[r2SCAN+rVV10] orthorhombic Sb2Se3 (Pnma), interstitial H: Bader charge on H for defect charge state q = +1 = -0.03 e, Bader charge on H for defect charge state q = -1 = -0.35 e